DFT results

wurtzite AlN with Li on 4.17% of the cation sites and V on 4.17% of the cation sites, stress-free, one quasi-random Al44Li2V2N48 cell, single domain
functional: LDA
remark: not checked against measurements
piezoelectric stress coefficient e33: 1.79 C/m2
piezoelectric stress coefficient e31: -0.65 C/m2
piezoelectric stress coefficient e15: -0.31 C/m2
e31,f piezoelectric coefficient of a substrate-clamped film: -1.27 C/m2

hexagonal wurtzite Al₀.₇₅Sc₀.₂₅N having Be on 6.25% of its cation sites and compensating vacancies on 2.08% of its N sites, stress-free, one quasi-random Al33Sc12Be3N47 cell, single domain
functional: PBEsol
remark: not checked against measurements
piezoelectric stress coefficient e33: 2.19 C/m2
piezoelectric stress coefficient e31: -0.64 C/m2
piezoelectric stress coefficient e15: -0.27 C/m2
e31,f piezoelectric coefficient of a substrate-clamped film: -1.83 C/m2

polar orthorhombic (Pca21) HfO2 with Sc on 6.25% of the cation sites and compensating vacancies on 1.56% of the O sites, (001) film at +2% biaxial strain, one quasi-random Hf30Sc2O63 cell, single domain, axis 1 the long one and 3 along the polarization as counted from fluorite
functional: LDA
remark: not checked against measurements
piezoelectric stress coefficient e33: -1.87 C/m2
piezoelectric stress coefficient e31: -2.03 C/m2
piezoelectric stress coefficient e32: -1.48 C/m2
piezoelectric stress coefficient e15: -0.39 C/m2
piezoelectric stress coefficient e24: 0.52 C/m2

wz-GaN with a cation-site Lu concentration of 16.7%, (0001) film at -3% biaxial strain, one quasi-random Ga40Lu8N48 cell, single domain
functional: LDA
remark: not checked against measurements
piezoelectric stress coefficient e33: 0.60 C/m2
piezoelectric stress coefficient e31: -0.65 C/m2
piezoelectric stress coefficient e15: -0.49 C/m2
e31,f piezoelectric coefficient of a substrate-clamped film: -0.87 C/m2

wz-GaN with a cation-site Lu concentration of 33.3%, (0001) film at -1% biaxial strain, one quasi-random Ga32Lu16N48 cell, single domain
functional: r2SCAN+rVV10
remark: not checked against measurements
piezoelectric stress coefficient e33: 1.45 C/m2
piezoelectric stress coefficient e31: -0.60 C/m2
piezoelectric stress coefficient e15: -0.36 C/m2
e31,f piezoelectric coefficient of a substrate-clamped film: -1.34 C/m2

calcium- and silicon-codoped wurtzite GaN, with 16.7% and 16.7% of cation sites occupied, respectively, stress-free, one quasi-random Ga32Ca8Si8N48 cell, single domain
functional: r²SCAN
remark: not checked against measurements; functionals disagree widely
piezoelectric stress coefficient e33: 0.58 C/m2

magnesium- and tantalum-codoped wurtzite AlN, with 25% and 12.5% of cation sites occupied, respectively, (0001) film at +1% biaxial strain, one quasi-random Al30Mg12Ta6N48 cell, single domain
functional: PBEsol
remark: not checked against measurements
piezoelectric stress coefficient e33: 2.53 C/m2
piezoelectric stress coefficient e31: -0.55 C/m2
piezoelectric stress coefficient e15: -0.22 C/m2
e31,f piezoelectric coefficient of a substrate-clamped film: -2.10 C/m2

wurtzite Al₀.₆₇Sc₀.₃₃N with 2.08% Ti on the cation sublattice and 2.08% C on the anion sublattice, stress-free, one quasi-random Al31Sc16TiCN47 cell, single domain
functional: r²SCAN
remark: not checked against measurements
piezoelectric stress coefficient e33: 2.51 C/m2
piezoelectric stress coefficient e31: -0.72 C/m2
piezoelectric stress coefficient e15: -0.21 C/m2
e31,f piezoelectric coefficient of a substrate-clamped film: -2.33 C/m2

hexagonal wurtzite AlN having Mg on 12.5% of its cation sites and compensating vacancies on 4.17% of its N sites, stress-free, one quasi-random Al42Mg6N46 cell, single domain
functional: r²SCAN
remark: not checked against measurements
piezoelectric stress coefficient e33: 1.66 C/m2
piezoelectric stress coefficient e31: -0.58 C/m2
piezoelectric stress coefficient e15: -0.33 C/m2
e31,f piezoelectric coefficient of a substrate-clamped film: -1.15 C/m2

polar orthorhombic HfO₂ (space group 29) with a cation-site Ti fraction of 12.5%, (001) film at 0% biaxial strain, one quasi-random Hf28Ti4O64 cell, single domain, axis 1 the long one and 3 along the polarization as counted from fluorite
functional: LDA
remark: not checked against measurements
piezoelectric stress coefficient e33: -1.60 C/m2
piezoelectric stress coefficient e31: -1.93 C/m2
piezoelectric stress coefficient e32: -1.66 C/m2
piezoelectric stress coefficient e15: -0.34 C/m2
piezoelectric stress coefficient e24: 0.82 C/m2

cation-deficient wurtzite GaN with 4.17% of cation sites vacant to compensate Ti on 12.5% of cation sites, stress-free, one quasi-random Ga40Ti6N48 cell, single domain
functional: LDA
remark: not checked against measurements
piezoelectric stress coefficient e33: 1.02 C/m2
piezoelectric stress coefficient e31: -0.36 C/m2
piezoelectric stress coefficient e15: -0.26 C/m2
e31,f piezoelectric coefficient of a substrate-clamped film: -0.69 C/m2

wurtzite AlN with Ga on 4.17% of the cation sites and Y on 4.17% of the cation sites, stress-free, one quasi-random Al44Ga2Y2N48 cell, single domain
functional: LDA
remark: not checked against measurements
piezoelectric stress coefficient e33: 1.69 C/m2
piezoelectric stress coefficient e31: -0.68 C/m2
piezoelectric stress coefficient e15: -0.39 C/m2
e31,f piezoelectric coefficient of a substrate-clamped film: -1.25 C/m2

Y,W-codoped polar orthorhombic Hf₀.₅Zr₀.₅O₂ (Pca2₁) with 12.5% Y and 6.25% W on the cation sites, stress-free, one quasi-random Hf13Zr13Y4W2O64 cell, single domain, axis 1 the long one and 3 along the polarization as counted from fluorite
functional: r²SCAN
remark: not checked against measurements
piezoelectric stress coefficient e33: -1.68 C/m2
piezoelectric stress coefficient e31: -2.41 C/m2
piezoelectric stress coefficient e32: -1.73 C/m2
piezoelectric stress coefficient e15: -0.38 C/m2
piezoelectric stress coefficient e24: 0.55 C/m2

strontium- and hafnium-codoped wurtzite GaN, with 25% and 25% of cation sites occupied, respectively, stress-free, one quasi-random Ga24Sr12Hf12N48 cell, single domain
functional: r2SCAN+rVV10
remark: not checked against measurements
piezoelectric stress coefficient e33: 1.71 C/m2
piezoelectric stress coefficient e31: -0.42 C/m2
piezoelectric stress coefficient e15: -0.31 C/m2
e31,f piezoelectric coefficient of a substrate-clamped film: -1.42 C/m2

polar orthorhombic (Pca21) ZrO2 with Ti on 18.8% of the cation sites, stress-free, one quasi-random Zr26Ti6O64 cell, single domain, axis 1 the long one and 3 along the polarization as counted from fluorite
functional: HSE06
remark: not checked against measurements; functionals disagree widely
piezoelectric stress coefficient e33: -2.20 C/m2

Ca-doped polar orthorhombic HfO₂ (Pca2₁) with Ca on 3.12% of cation sites and charge-compensating vacancies on 1.56% of O sites, (001) film at +2% biaxial strain, one quasi-random Hf31CaO63 cell, single domain, axis 1 the long one and 3 along the polarization as counted from fluorite
functional: PBEsol
remark: not checked against measurements
piezoelectric stress coefficient e33: -1.90 C/m2
piezoelectric stress coefficient e31: -2.73 C/m2
piezoelectric stress coefficient e32: -1.77 C/m2
piezoelectric stress coefficient e15: -0.55 C/m2
piezoelectric stress coefficient e24: 0.42 C/m2

polar orthorhombic (Pca21) HfO2 with Sc on 12.5% of the cation sites and Nb on 12.5% of the cation sites, stress-free, one quasi-random Hf24Sc4Nb4O64 cell, single domain, axis 1 the long one and 3 along the polarization as counted from fluorite
functional: r2SCAN+rVV10
remark: not checked against measurements
piezoelectric stress coefficient e33: -1.42 C/m2
piezoelectric stress coefficient e31: -2.02 C/m2
piezoelectric stress coefficient e32: -1.68 C/m2
piezoelectric stress coefficient e15: -0.34 C/m2
piezoelectric stress coefficient e24: 0.69 C/m2

wurtzite AlN with Ca on 8.33% of the cation sites and Ti on 8.33% of the cation sites, (0001) film at +1% biaxial strain, one quasi-random Al40Ca4Ti4N48 cell, single domain
functional: r2SCAN+rVV10
remark: not checked against measurements
piezoelectric stress coefficient e33: 1.91 C/m2
piezoelectric stress coefficient e31: -0.50 C/m2
piezoelectric stress coefficient e15: -0.25 C/m2
e31,f piezoelectric coefficient of a substrate-clamped film: -1.31 C/m2

wurtzite Al0.75Sc0.25N with Mg on 2.08% of the cation sites and Hf on 2.08% of the cation sites, stress-free, one quasi-random Al34Sc12HfMgN48 cell, single domain
functional: PBEsol
remark: not checked against measurements
piezoelectric stress coefficient e33: 2.39 C/m2
piezoelectric stress coefficient e31: -0.73 C/m2
piezoelectric stress coefficient e15: -0.29 C/m2
e31,f piezoelectric coefficient of a substrate-clamped film: -2.15 C/m2

wz-Al₀.₇₅Sc₀.₂₅N with a cation-site Y concentration of 8.33%, (0001) film at +2% biaxial strain, one quasi-random Al32Sc12Y4N48 cell, single domain
functional: LDA
remark: not checked against measurements
piezoelectric stress coefficient e33: 3.30 C/m2
piezoelectric stress coefficient e31: -0.80 C/m2
piezoelectric stress coefficient e15: -0.19 C/m2
e31,f piezoelectric coefficient of a substrate-clamped film: -3.41 C/m2

Y–Gd co-doped polar o-phase ZrO₂ (Pca2_1) with Y on 6.25% and Gd on 6.25% of cation sites, compensated by vacancies on 3.12% of O sites, stress-free, one quasi-random Zr28Y2Gd2O62 cell, single domain, axis 1 the long one and 3 along the polarization as counted from fluorite
functional: LDA
remark: not checked against measurements; a more distorted form of the stress-free polar phase is lower
piezoelectric stress coefficient e33: -0.70 C/m2
piezoelectric stress coefficient e31: 2.54 C/m2
piezoelectric stress coefficient e32: -0.97 C/m2
piezoelectric stress coefficient e15: 0.20 C/m2
piezoelectric stress coefficient e24: 0.98 C/m2

wurtzite ZnO with Ge on 4.17% of the cation sites and compensating vacancies on 4.17% of the cation sites, stress-free, one quasi-random Zn44Ge2O48 cell, single domain
functional: HSE06
remark: not checked against measurements
piezoelectric stress coefficient e33: 1.12 C/m2
piezoelectric stress coefficient e31: -0.57 C/m2
piezoelectric stress coefficient e15: -0.40 C/m2
e31,f piezoelectric coefficient of a substrate-clamped film: -1.08 C/m2

Er-doped polar orthorhombic HfO₂ (Pca2₁) with Er on 6.25% of cation sites and charge-compensating vacancies on 1.56% of O sites, (001) film at -2% biaxial strain, one quasi-random Hf30Er2O63 cell, single domain, axis 1 the long one and 3 along the polarization as counted from fluorite
functional: r2SCAN+rVV10
remark: not checked against measurements
piezoelectric stress coefficient e33: -0.82 C/m2
piezoelectric stress coefficient e31: -0.69 C/m2
piezoelectric stress coefficient e32: -1.46 C/m2
piezoelectric stress coefficient e15: 0.01 C/m2
piezoelectric stress coefficient e24: 0.75 C/m2

Sb-doped polar orthorhombic Hf₀.₅Zr₀.₅O₂ (Pca2₁) with Sb on 6.25% of cation sites and charge-compensating vacancies on 1.56% of O sites, stress-free, one quasi-random Hf15Zr15Sb2O63 cell, single domain, axis 1 the long one and 3 along the polarization as counted from fluorite
functional: LDA
remark: not checked against measurements
piezoelectric stress coefficient e33: -1.45 C/m2
piezoelectric stress coefficient e31: -1.24 C/m2
piezoelectric stress coefficient e32: -1.45 C/m2
piezoelectric stress coefficient e15: -0.20 C/m2
piezoelectric stress coefficient e24: 0.70 C/m2

polar orthorhombic (Pca21) HfO2 with Gd on 6.25% of the cation sites and compensating vacancies on 1.56% of the O sites, (001) film at -3% biaxial strain, one quasi-random Hf30Gd2O63 cell, single domain, axis 1 the long one and 3 along the polarization as counted from fluorite
functional: PBEsol
remark: not checked against measurements; functionals disagree widely
piezoelectric stress coefficient e33: -0.59 C/m2

polar orthorhombic (Pca21) HfO2 with Y on 3.12% of the cation sites, Sc on 3.12% of the cation sites and compensating vacancies on 1.56% of the O sites, stress-free, one quasi-random Hf30YScO63 cell, single domain, axis 1 the long one and 3 along the polarization as counted from fluorite
functional: r2SCAN+rVV10
remark: not checked against measurements
piezoelectric stress coefficient e33: -1.27 C/m2
piezoelectric stress coefficient e31: -1.36 C/m2
piezoelectric stress coefficient e32: -1.30 C/m2
piezoelectric stress coefficient e15: -0.19 C/m2
piezoelectric stress coefficient e24: 0.62 C/m2

wz-GaN with a cation-site B concentration of 16.7%, stress-free, one quasi-random Ga40B8N48 cell, single domain
functional: PBEsol
remark: not checked against measurements; functionals disagree widely
piezoelectric stress coefficient e33: -0.34 C/m2

polar orthorhombic Hf₀.₅Zr₀.₅O₂ (space group 29) with a cation-site Ce fraction of 9.38%, stress-free, one quasi-random Zr15Hf14Ce3O64 cell, single domain, axis 1 the long one and 3 along the polarization as counted from fluorite
functional: HSE06
remark: not checked against measurements
piezoelectric stress coefficient e33: -1.43 C/m2
piezoelectric stress coefficient e31: -1.89 C/m2
piezoelectric stress coefficient e32: -1.56 C/m2
piezoelectric stress coefficient e15: -0.29 C/m2
piezoelectric stress coefficient e24: 0.59 C/m2

wurtzite GaN with In on 33.3% of the cation sites, (0001) film at -1% biaxial strain, one quasi-random Ga32In16N48 cell, single domain
functional: LDA
remark: not checked against measurements
piezoelectric stress coefficient e33: 0.86 C/m2
piezoelectric stress coefficient e31: -0.62 C/m2
piezoelectric stress coefficient e15: -0.43 C/m2
e31,f piezoelectric coefficient of a substrate-clamped film: -0.88 C/m2

wz-Al₀.₆₇Sc₀.₃₃N with a cation-site B concentration of 8.33%, (0001) film at +3% biaxial strain, one quasi-random Al28Sc16B4N48 cell, single domain
functional: PBEsol
remark: not checked against measurements; functionals disagree widely
piezoelectric stress coefficient e33: 3.97 C/m2

Gd–Ti co-doped polar o-phase ZrO₂ (Pca2_1) with Gd on 6.25% and Ti on 3.12% of cation sites, compensated by vacancies on 1.56% of O sites, stress-free, one quasi-random Zr29Gd2TiO63 cell, single domain, axis 1 the long one and 3 along the polarization as counted from fluorite
functional: HSE06
remark: not checked against measurements
piezoelectric stress coefficient e33: -1.82 C/m2
piezoelectric stress coefficient e31: -2.59 C/m2
piezoelectric stress coefficient e32: -2.26 C/m2
piezoelectric stress coefficient e15: -0.27 C/m2
piezoelectric stress coefficient e24: 0.61 C/m2

polar orthorhombic ZrO₂ (space group 29) with a cation-site Ce fraction of 12.5%, (111) film at 0% biaxial strain, one quasi-random Zr28Ce4O64 cell, single domain, axis 1 the long one and 3 along the polarization as counted from fluorite
functional: LDA
remark: not checked against measurements
piezoelectric stress coefficient e33: -1.79 C/m2
piezoelectric stress coefficient e31: -0.79 C/m2
piezoelectric stress coefficient e32: -1.47 C/m2
piezoelectric stress coefficient e15: -0.05 C/m2
piezoelectric stress coefficient e24: 0.81 C/m2